We ran CCSD(T)//PBE0-D3(BJ) on the gas-phase reaction Nb((CH3)3CN)(N(CH3)2)3 → NbH((CH3)3CN)(N(CH3)2)2 + CH3NCH2 (remark: not checked against measurements) and found that its 298 K enthalpy of reaction is 175.3 kJ mol⁻¹. We ran ωB97M-V//ωB97X-D3(BJ) on the gas-phase silylation Si(CH3)3(N(CH3)2) + Si2H6 → CH3N(CH3)Si(CH3)2SiH3 + SiH3CH3 (remark: not checked against measurements) and found that its H(products) − H(reactants) at 298 K is 10.9 kJ mol⁻¹, its molar Gibbs energy change on reaction at 100 °C and a pressure of 1 bar is 9.4 kJ mol⁻¹, its molar Gibbs energy change on reaction at 200 °C and a pressure of 1 bar is 9.4 kJ mol⁻¹, its molar Gibbs energy change on reaction at 300 °C and a pressure of 1 bar is 9.5 kJ mol⁻¹ and its molar Gibbs energy change on reaction at 400 °C and a pressure of 1 bar is 9.7 kJ mol⁻¹. When the gas-phase reaction TaHCl4 → TaCl3 + HCl is calculated with PBE0-D3(BJ) (remark: not checked against measurements; a ground state's spin is unsure), the molar enthalpy of reaction, Δ_rH_m, at 298 K is 244.9 kJ mol⁻¹ and the entropy of reaction, ΔS_rxn (T = 298 K, P = 1 bar) is 148 J/(mol K). We ran ωB97M-V//ωB97X-D3(BJ) on the gas-phase ligand-exchange reaction ZrF4 + Al(CH3)3 → Zr(CH3)F3 + Al(CH3)2F (remark: not checked against measurements) and found that its H(products) − H(reactants) at 298 K is 16.7 kJ mol⁻¹, its molar Gibbs energy change on reaction at 100 °C and a pressure of 1 bar is 7.6 kJ mol⁻¹, its molar Gibbs energy change on reaction at 200 °C and a pressure of 1 bar is 5.1 kJ mol⁻¹, its molar Gibbs energy change on reaction at 300 °C and a pressure of 1 bar is 2.6 kJ mol⁻¹ and its molar Gibbs energy change on reaction at 400 °C and a pressure of 1 bar is 0.0 kJ mol⁻¹.